DFT results

Y2Cu3Al5 (Ibam, No. 72); r²SCAN; Y 4d orbital occupancy per atom: 2.2; EF-referenced center of mass of the occupied Y 4d partial DOS: -2.07 eV; Cu 3d orbital occupancy per atom: 9.7; EF-referenced center of mass of the occupied Cu 3d partial DOS: -3.66 eV; Al 3p orbital occupancy per atom: 2.4; EF-referenced center of mass of the occupied Al 3p partial DOS: -2.97 eV
CaPt4Ag (F-43m, No. 216); r²SCAN; formation energy per atom: -0.6 eV/atom
NbNiCuZn (F-43m, No. 216); r²SCAN; B0: 183 GPa
Li3CmSe3 (R-3); r²SCAN; average QTAIM charge of Li: 0.88 e; mean net atomic charge of curium from Bader analysis: 1.78 e; average QTAIM charge of Se: -1.47 e
HfV6Ga6 (Immm, No. 71); r²SCAN; bulk resistivity times mean free path along the axis where the product is largest: 30.1 ×10⁻¹⁶ Ω m²; transport spin polarization: -8 %
NaAgCdF4 (Imma, No. 74); r²SCAN+SOC; SOC-induced valence-band spin splitting: 0.00 meV; linear-in-k valence-band spin-splitting parameter: 0.00 eV Å; CB spin splitting: 0.00 meV; spin-splitting parameter α of the conduction band: 0.00 eV Å
EuPt4In (F-43m, No. 216); r²SCAN; EFG tensor eigenvalue Vzz for Eu: 0.00 ×10²¹ V/m²; EFG tensor eigenvalue Vzz for In: 0.00 ×10²¹ V/m²
Fr2LiVS4 (Fddd, No. 70); r²SCAN+rVV10; absolute value of the nuclear quadrupole coupling constant of sulfur: 2.36 MHz; highest S NQR frequency: 1.18 MHz
La2CuSbS5 (Cmc2_1, No. 36); r²SCAN; La 5d orbital occupancy per atom: 1.7; La 4f orbital occupancy per atom: 0.2; centre of gravity of the occupied La 4f states with respect to the top of the valence band: -2.16 eV; Cu 3d orbital occupancy per atom: 9.7; centre of gravity of the occupied Cu 3d states with respect to the top of the valence band: -2.45 eV; Sb 5s orbital occupancy per atom: 1.9
Na2FeAlSi4O12 (C2, No. 5); r²SCAN+U; Si–O nearest-neighbor distance: 1.60 Å; Al–O nearest-neighbor distance: 1.87 Å; Fe–O nearest-neighbor distance: 1.93 Å; Na–O nearest-neighbor distance: 2.37 Å
C12H13Cl3O (P21); r²SCAN+rVV10; electron DOS mass mde: 6.4 m_e; effective density of states at the conduction band edge at room temperature: 4e+20 per cm³; energy separation to the next conduction band: 0.00 eV; mh*: 33 m_e; valence band DOS mass: 13 m_e; hole effective density of states (Nv) at room temperature: 1.2e+21 per cm³
KTmSe2 (R-3m, No. 166); r²SCAN+rVV10 shifted to the HSE06 gap (remark: 4f levels left out); absorption threshold for vertical transitions at α = 1 μm⁻¹: 3.75 eV; calculated absorption onset relative to the band gap: 0.99 eV; absorption threshold for vertical transitions at α = 10 μm⁻¹: 3.81 eV; coefficient of direct absorption for 589 nm light: 0.00 per μm; η_max of an ideal 0.5 μm thick solar cell (direct transitions only): 0.3 %